First-principles data

formula, symmetry, system, theory, elastic Debye temperature [K]
Co2Cu2NiAg, Amm2, 1 + 1 superlattice, PET-OMat-S (machine-learned potential), 334.5